Formula & Symmetry & Case & Method & Remark & Result \\
\hline
Cs$_2$Li$_2$SSe & No. 99 & - & r2SCAN & - & formation enthalpy -1.39 eV atom⁻¹ \\
MgScSi$_2$ & No. 123 & on the lattice of MgScGe2 & AM05 & without LO-TO splitting & highest optical phonon frequency at Γ 290 cm⁻¹ \\
ScCu2NiB & P4/mmm & - & r2SCAN & - & density of states N(E) averaged over approximately E$_F$ ± 0.2 eV 0.491 states/eV per atom \\
Ba2Cu3 & R-3m & - & PBEsol & - & wavenumber of the lowest-lying optical phonon at the Brillouin zone centre (negative if imaginary) 62.82 cm⁻¹; phonon-limited resistivity along the c axis at 300 K 28.49 μΩ cm; total EPC strength λ 0.318; average distance an electron travels between collisions at 300 K 7.223 nm \\